Calculated properties

[r2SCAN+rVV10] Ag₂CdGeSe₂Te₂ (#42): solar absorptance of an opaque sample = 71 %, visible light transmittance of a 10 nm film = 61 %, spectral width of the indefinite-permittivity range = 0.00 eV, average interband ε₂ between 800 and 2500 nm = 3.2
[r²SCAN] CoTa₄Zn (#124): net magnetic moment μ = 0.00 μ_B/atom
[r²SCAN] B₃CCo₁₂Fe₄Y₄ (#187): average Bader volume per Y atom = 14.1 Å³, average Bader volume per Fe atom = 13.2 Å³, average Bader volume per Co atom = 13.0 Å³, average Bader volume per B atom = 8.6 Å³, average Bader volume per C atom = 9.1 Å³
[r²SCAN] cubic perovskite O₃RuSr: lightness in the CIE L*a*b* color space = 40, CIE a* = -3, b* = -21, CIELAB chroma C* = 22
[r2SCAN+rVV10] CaAg2F12 (P-4m2): splitting of the top two valence bands = 0.00 eV
[r2SCAN+rVV10] Na₂NbSe₄Tl (#42): effective mass of electrons = 1.10 m₀
[r²SCAN] In₂SnSr₃ (#65): Fermi-level density of states g(E_F) in the presence of SOC = 0.31 per eV per atom
[r²SCAN] Ge₂NdNi (#63) (remark: metallic, and in good metals electrons carry most of the heat): bulk/shear modulus ratio = 1.95, longitudinal speed of sound = 4.79 km s⁻¹, shear-wave speed c_s = 2.64 km s⁻¹, average elastic wave velocity v_m = 2.94 km s⁻¹, Debye temperature = 331 K, κ_ph,min = 0.80 W m-1 K-1
[r²SCAN] As₃GeRh₄Sr₂ (#115): principal EFG component V_zz at the Sr site = -1.10 ×10²¹ V/m², asymmetry parameter η of the Sr EFG tensor = 0.71, Sr NQCC (absolute value) = 8.11 MHz, position of the highest-frequency peak in the strontium NQR spectrum = 1.29 MHz, principal EFG component V_zz at the Ge site = -10.5 ×10²¹ V/m², asymmetry parameter η of the Ge EFG tensor = 0.00
[r²SCAN] Ni3Al2B2 (Cmmm): (ρλ)_max (worst transport axis) = 15.8 ×10⁻¹⁶ Ω m²
[r²SCAN] MgO₆TeTi (#163): convex hull distance ΔE_hull = 54 meV/atom, E_coh = 5.11 eV atom⁻¹, ρ = 4.88 g/cm³, formation energy per atom including spin-orbit coupling = -2.247 eV atom⁻¹
[r²SCAN] V4GeC2S (P-6m2): λ at the reflectance dip = 410 nm, reflectivity at the dip = 39 %